DFT results

## TaTiCN in P4/mmm, No. 123
DFT-PBE results
E_form: -1.06 eV/atom

## Pb2HfO4 in I4/mmm, No. 139, under 4 GPa pressure
DFT-PBEsol results
calculated bandgap: 1.76 eV

## LaBiAl2O6 in I-42m, No. 121, -0.75% strain applied along the [100] axis
LAK results
calculated min. direct gap: 3.417 eV

## CsPbClBr2 in P4/mmm, No. 123
DFT-PBE results
bulk modulus B_0: 20 GPa

## VSiC2 in P63mc, No. 186
PET-OMat-S (machine-learned potential) results
average volume per atom: 11.1 Å^3/atom

## Mg2CuZnO4 in Amm2
DFT-PBEsol results
remark: doubtful: it includes the strain energy of another functional's geometry
E_form: -1.75 eV/atom

## CaPt2Cd in Fm-3m, No. 225
LDA (VWN) results
mean magnitude of the group velocity on the Fermi surface: 6.573 10⁵ m/s

## Sb2Te3, ultrathin sheet
HSEsol results
electron affinity: 4.46 eV

## Cu3FeSi4 in R3, No. 146, under 5 GPa pressure
DFT-PBE results
average volume per atom: 12.1 Å^3/atom

## SnSi4C5 in P3m1, No. 156
GFN1-xTB (tight binding) results
lowest zone-centre optic mode frequency (negative when imaginary): 88.08 cm-1

## W2Sn2S7Se in Pm, No. 6
r2SCAN+D3(BJ) results
calculated bandgap: 0.00 eV

## HfZr2AlN4 in Pmm2, No. 25
SevenNet-l3i5 (machine-learned potential) results
E_form: -1.47 eV/atom

## Tl2Ga2S3Te, ultrathin sheet
DFT-HSE06 results
calculated bandgap: 1.02 eV

## SrHfCu10 in P6/mmm, No. 191, (10-10) plane strained biaxially by +1.5%
SevenNet-l3i5 (machine-learned potential) results
energy relative to the unstrained structure: 3.144 meV atom⁻¹
average in-plane normal stress (+ tensile, − compressive): 2.211 GPa

## NaTiNI in R3m, No. 160
DFT-PBEsol results
E_form: -0.85 eV/atom

## PbSnO2, ultrathin sheet, +0.5% in-plane uniaxial strain perpendicular to the shortest lattice vector
MACE-MPA-0 (machine-learned potential) results
energy relative to the unstrained structure: 0.035 meV atom⁻¹
uniaxial stress (tension positive): 0.055 N/m